First-principles data

When a neutral Sc vacancy in Sc2Ge2Te5 (P-3m1) (36-atom cell) is calculated with vdW-DF-cx (remark: doubtful: the moment doesn't fit the electron count, so bands are partly filled on this k-mesh), the total spin moment per cell is 0.777 μB and the maximum site-projected spin moment is 0.166 μB.